First-principles data

| Compound | System | Method | Kinetic energy of SiHO along the surface normal at t = 90.25 fs [eV] | Kinetic energy of SiHO along the surface normal at t = 112.59 fs [eV] | Kinetic energy of SiHO along the surface normal at t = 136.32 fs [eV] |
|---|---|---|---|---|---|
| H-terminated Si0.5Ge0.5(100)-(2×1), one H per dimer atom, with added O at 0.8 nm⁻² | recoil ejection of SiHO from the surface, kick along the outward normal to the group SiHO as a whole with ligands that it shared with its neighbours, which has 1 Si-Si, 1 Si-Ge and 1 O-Si bonds to the surface and whose Si lies 1.38 Å below the highest atom, 1.22 nm² cell at 0 K, one trajectory after a recoil of 10.59 eV | r2SCAN molecular dynamics | 1.33 | 1.04 | 0.90 |